Ag3Mo3O9(AsO4) (space group P-1); r²SCAN; formation energy -1.5 eV/atom
C₁₅H₁₁BrN₂O (space group P1̄); r2SCAN+rVV10; mean Bader charge (C) 0.19 e; mean Bader charge (H) 0.11 e; mean Bader charge (O) -1.25 e; mean Bader charge (N) -1.32 e; mean Bader charge (Br) -0.08 e
Zr3Ni2PtZn3 (space group P-62m); r²SCAN; permittivity at 633 nm (ε1) 9.2; permittivity at 633 nm (ε2) 28
Sc₅CBi₂Sb (space group P4/mmm); r²SCAN; absorption of a small sphere in water (400 to 700 nm) 13 μm²/μm³; absorption of a small sphere in water (700 to 1350 nm) 6.9 μm²/μm³
GdPaMn4Si4 (space group P4/mmm); r²SCAN; mean Bader basin volume (Gd) 17.1 Å³; mean Bader basin volume (Pa) 21.0 Å³; mean Bader basin volume (Mn) 13.2 Å³; mean Bader basin volume (Si) 19.0 Å³
CaLa₃Pt₂ (space group Pmc2₁); r²SCAN; states at Fermi level with spin-orbit coupling 0.87 per eV per atom; cohesive energy with spin-orbit coupling 4.85 eV/atom
BiCuS (space group P1); r²SCAN; elastic constant (C24) -1.7 GPa; elastic constant (C25) -2.4 GPa; elastic constant (C26) 1.8 GPa; elastic constant (C34) 2.5 GPa; elastic constant (C35) 0.7 GPa; elastic constant (C36) -2.9 GPa
ordered Rb₀.₅Li₀.₅GdS₂ (space group Cmcm); r²SCAN; nearest neighbours (Li–S) 2.37 Å; nearest neighbours (Gd–S) 2.75 Å; nearest neighbours (Rb–S) 3.28 Å
CsNa3Hg4F12 (space group Im-3); HSE06; calculated band gap 2.9 eV
Nb₂NiIr₅ (space group Amm2); r²SCAN; shear modulus 164 GPa; Young's modulus 420 GPa; Poisson ratio 0.28; density 17.3 g/cm³; hydrostatic bulk modulus 317 GPa; universal anisotropy index 0.11
Sr₂BiZnO₅ (space group Cmc2₁); r²SCAN; mean Bader charge (Sr) 1.59 e; mean Bader charge (Bi) 2.10 e; mean Bader charge (Zn) 1.24 e; mean Bader charge (O) -1.30 e
La₂RhAgBi₄ (space group P4̄m2); r2SCAN+rVV10; unscreened plasma energy of free electrons 3.70 eV; least unscreened plasma energy over polarisations 2.13 eV; lowest plasmon 12.51 eV; plasmonic quality −ε1/ε2 at 633 nm 0.03; sunlight absorbed by an opaque piece 42 %; daylight through a 10 nm film 36 %
Mg₆AuGa₅ (space group Cmmm); r²SCAN; mean Bader basin volume (Mg) 6.3 Å³; mean Bader basin volume (Au) 34.5 Å³; mean Bader basin volume (Ga) 29.6 Å³
Y₂Pt₄P₃ (space group I4̄m2); r²SCAN; states at the Fermi level per eV per atom of its element (Y 4d) 0.45; states at the Fermi level per eV per atom of its element (Pt 5d) 0.16; states at the Fermi level per eV per atom of its element (P 3p) 0.13
Rb₃UI₂Cl₆ (space group C2/m); r2SCAN+U; mean Bader charge (Rb) 0.87 e; mean Bader charge (U) 2.53 e; mean Bader charge (I) -0.78 e; mean Bader charge (Cl) -0.60 e
YPt9Sn2 (space group P4/mmm); r²SCAN; colour CIELAB (L*) 82; colour CIELAB (a*) -3; colour CIELAB (b*) -1; colour CIELAB (C*) 3
Ti₃TaNb₄ (space group Immm); r²SCAN; states at the Fermi level 1.38 per eV per atom
BiAsSe3 (space group P21/m); r2SCAN+rVV10; density 6.48 g/cm³
Cu₅Au₆Zn (space group P2/m); r²SCAN; nearest neighbours (Cu–Au) 2.69 Å; nearest neighbours (Au–Zn) 2.70 Å
PrGaTeO6 (space group P-31c); r²SCAN; mean electron effective mass 0.50 m_e
ordered BaMg₂Sn₁.₅Ge₀.₅ (space group P4̄m2); r²SCAN; interband ε2 (3 eV) 19; interband ε2 (5 eV) 4.9
Ag₃In₂(AsO₄)₃ (space group C2/c); r²SCAN; bulk modulus 90 GPa
Cr₂CAs (space group P6₃/mmc); r²SCAN; volume 12 Å³/atom
V₄FeIr₅ (space group P4/mmm); r²SCAN; formation energy -0.5 eV/atom